crystal & symmetry & theory & remark & mixing energy relative to InTaO$_4$ and FeTaO$_4$ in the C2/m structure [meV per atom] \\
\hline
Ta$_2$FeInO$_8$ & Cm & LAK & doubtful: it includes the strain energy of another functional's geometry & 16.63 \\